DFT results

formula; case; theory; softest optical mode frequency at q = 0 (negative if unstable) [1/cm]
wurtzite InN; (0001) plane strained biaxially by +3%; GFN1-xTB (tight binding); 67.13